Calculated properties

Q: What does r²SCAN + SOC give for C6H16Cl4N2Pb (#14)?
A: The VB spin splitting is 0.00 meV, the valence-band spin-splitting coefficient α is 0.00 eV Å, the conduction-band spin splitting Δc is 0.00 meV and the k-linear conduction-band spin-splitting coefficient is 0.00 eV Å.

Q: What does r²SCAN + SOC give for C13H16FNO (#4)?
A: The VB spin splitting is 0.00 meV and the conduction-band spin splitting Δc is 0.00 meV.

Task: estimate the r²SCAN + SOC result for CaPb2P2 (calcium lead phosphide) (#194).
Answer: VB spin splitting 0.00 meV, valence-band spin-splitting coefficient α 0.00 eV Å, conduction-band spin splitting Δc 0.00 meV and k-linear conduction-band spin-splitting coefficient 0.00 eV Å

Task: estimate the r²SCAN + SOC result for BaP2TeS8 (#148).
Answer: VB spin splitting 0.00 meV, valence-band spin-splitting coefficient α 0.00 eV Å, conduction-band spin splitting Δc 0.00 meV and k-linear conduction-band spin-splitting coefficient 0.00 eV Å

Q: What does r²SCAN + SOC give for beta-berlinite (AlPO4)?
A: The VB spin splitting is 12 meV and the conduction-band spin splitting Δc is 0.00 meV.

Task: estimate the r²SCAN + SOC result for BaAu2GeS4 (#23).
Answer: VB spin splitting 21 meV, valence-band spin-splitting coefficient α 0.26 eV Å, conduction-band spin splitting Δc 9 meV and k-linear conduction-band spin-splitting coefficient 0.26 eV Å

Q: What does r²SCAN + SOC give for Sr2IrTaO6 (Fm-3m)?
A: The VB spin splitting is 0.00 meV, the valence-band spin-splitting coefficient α is 0.00 eV Å, the conduction-band spin splitting Δc is 0.00 meV and the k-linear conduction-band spin-splitting coefficient is 0.00 eV Å.

Q: What does r²SCAN + SOC give for Ca2SF2 (#164)?
A: The VB spin splitting is 0.00 meV, the valence-band spin-splitting coefficient α is 0.00 eV Å, the conduction-band spin splitting Δc is 0.00 meV and the k-linear conduction-band spin-splitting coefficient is 0.00 eV Å.

Q: What does r²SCAN + SOC give for Sn3(P2O7)2 (#14)?
A: The VB spin splitting is 0.00 meV, the valence-band spin-splitting coefficient α is 0.00 eV Å, the conduction-band spin splitting Δc is 0.00 meV and the k-linear conduction-band spin-splitting coefficient is 0.00 eV Å.

Q: What does r²SCAN + SOC give for K2NaInH6 (potassium sodium indium hydride) (#225)?
A: The VB spin splitting is 0.00 meV, the valence-band spin-splitting coefficient α is 0.00 eV Å, the conduction-band spin splitting Δc is 0.00 meV and the k-linear conduction-band spin-splitting coefficient is 0.00 eV Å.

Q: What does r²SCAN + SOC give for LiCo(CO3)2 (R-3)?
A: The VB spin splitting is 0.00 meV, the valence-band spin-splitting coefficient α is 0.00 eV Å, the conduction-band spin splitting Δc is 0.00 meV and the k-linear conduction-band spin-splitting coefficient is 0.00 eV Å.

Task: estimate the r²SCAN + SOC result for TlZnBe3F9 (thallium zinc beryllium fluoride) (#188).
Answer: VB spin splitting 6 meV and conduction-band spin splitting Δc 0.00 meV

Q: What does r²SCAN + SOC give for C26H20B2Cl2N4O4 (#2)?
A: The VB spin splitting is 0.00 meV, the valence-band spin-splitting coefficient α is 0.00 eV Å, the conduction-band spin splitting Δc is 0.00 meV and the k-linear conduction-band spin-splitting coefficient is 0.00 eV Å.

Task: estimate the r²SCAN + SOC result for C9H10ClN3O5Ru (#2).
Answer: VB spin splitting 0.00 meV, valence-band spin-splitting coefficient α 0.00 eV Å, conduction-band spin splitting Δc 0.00 meV and k-linear conduction-band spin-splitting coefficient 0.00 eV Å

Task: estimate the r²SCAN + SOC result for Cs2LiAg3F12 (cesium lithium silver fluoride) (#148).
Answer: VB spin splitting 0.00 meV, valence-band spin-splitting coefficient α 0.00 eV Å, conduction-band spin splitting Δc 0.00 meV and k-linear conduction-band spin-splitting coefficient 0.00 eV Å

Q: What does r²SCAN + SOC give for Rb3BrF2 (#71)?
A: The VB spin splitting is 0.00 meV, the valence-band spin-splitting coefficient α is 0.00 eV Å, the conduction-band spin splitting Δc is 0.00 meV and the k-linear conduction-band spin-splitting coefficient is 0.00 eV Å.

Task: estimate the r²SCAN + SOC result for RbVO(P2O7) (P21/c).
Answer: VB spin splitting 0.00 meV, valence-band spin-splitting coefficient α 0.00 eV Å, conduction-band spin splitting Δc 0.00 meV and k-linear conduction-band spin-splitting coefficient 0.00 eV Å

Task: estimate the r²SCAN + SOC result for C12H6Br4O4S (C2/c).
Answer: VB spin splitting 0.00 meV, valence-band spin-splitting coefficient α 0.00 eV Å, conduction-band spin splitting Δc 0.00 meV and k-linear conduction-band spin-splitting coefficient 0.00 eV Å

Q: What does r²SCAN + SOC give for SbSF (#62)?
A: The VB spin splitting is 0.00 meV, the valence-band spin-splitting coefficient α is 0.00 eV Å, the conduction-band spin splitting Δc is 0.00 meV and the k-linear conduction-band spin-splitting coefficient is 0.00 eV Å.

Task: estimate the r²SCAN + SOC result for RbBiCr2O8 (rubidium bismuth chromium oxide) (#52).
Answer: VB spin splitting 0.00 meV, valence-band spin-splitting coefficient α 0.00 eV Å, conduction-band spin splitting Δc 0.00 meV and k-linear conduction-band spin-splitting coefficient 0.00 eV Å

Task: estimate the r²SCAN + SOC result for Mg2InSbO6 (R3).
Answer: VB spin splitting 9 meV and conduction-band spin splitting Δc 0.00 meV

Task: estimate the r²SCAN + SOC result for ZrSnSeS3 (#31).
Answer: VB spin splitting 13 meV, conduction-band spin splitting Δc 24 meV and k-linear conduction-band spin-splitting coefficient 0.86 eV Å

Q: What does r²SCAN + SOC give for PbSn3Cl8 (Pm-3m)?
A: The VB spin splitting is 0.00 meV, the valence-band spin-splitting coefficient α is 0.00 eV Å, the conduction-band spin splitting Δc is 0.00 meV and the k-linear conduction-band spin-splitting coefficient is 0.00 eV Å.

Task: estimate the r²SCAN + SOC result for CuC3N3H4Cl (#2).
Answer: VB spin splitting 0.00 meV, valence-band spin-splitting coefficient α 0.00 eV Å, conduction-band spin splitting Δc 0.00 meV and k-linear conduction-band spin-splitting coefficient 0.00 eV Å

Task: estimate the r²SCAN + SOC result for Li8Bi2PdO10 (lithium bismuth palladium oxide) (#12).
Answer: VB spin splitting 0.00 meV, valence-band spin-splitting coefficient α 0.00 eV Å, conduction-band spin splitting Δc 0.00 meV and k-linear conduction-band spin-splitting coefficient 0.00 eV Å

Task: estimate the r²SCAN + SOC result for C8H16Br4S4Sn (#63).
Answer: VB spin splitting 0.00 meV, valence-band spin-splitting coefficient α 0.00 eV Å, conduction-band spin splitting Δc 0.00 meV and k-linear conduction-band spin-splitting coefficient 0.00 eV Å

Q: What does r²SCAN + SOC give for CsNaMoS4 (cesium sodium molybdenum sulfide) (#11)?
A: The VB spin splitting is 0.00 meV, the valence-band spin-splitting coefficient α is 0.00 eV Å, the conduction-band spin splitting Δc is 0.00 meV and the k-linear conduction-band spin-splitting coefficient is 0.00 eV Å.

Task: estimate the r²SCAN + SOC result for Nb3AsP6O24 (#146).
Answer: VB spin splitting 0.00 meV and conduction-band spin splitting Δc 0.00 meV

Task: estimate the r²SCAN + SOC result for glaserite-type K3ScV2O8.
Answer: VB spin splitting 0.00 meV, valence-band spin-splitting coefficient α 0.00 eV Å, conduction-band spin splitting Δc 0.00 meV and k-linear conduction-band spin-splitting coefficient 0.00 eV Å

Task: estimate the r²SCAN + SOC result for K2PdP2S6 (#62).
Answer: VB spin splitting 0.00 meV, valence-band spin-splitting coefficient α 0.00 eV Å, conduction-band spin splitting Δc 0.00 meV and k-linear conduction-band spin-splitting coefficient 0.00 eV Å

Task: estimate the r²SCAN + SOC result for TlZn2F5 (thallium zinc fluoride) (#63).
Answer: VB spin splitting 0.00 meV, valence-band spin-splitting coefficient α 0.00 eV Å, conduction-band spin splitting Δc 0.00 meV and k-linear conduction-band spin-splitting coefficient 0.00 eV Å

Task: estimate the r²SCAN + SOC result for K2MgCdSb2 (potassium magnesium cadmium antimonide) (#115).
Answer: VB spin splitting 0.00 meV, conduction-band spin splitting Δc 0.00 meV and k-linear conduction-band spin-splitting coefficient 0.14 eV Å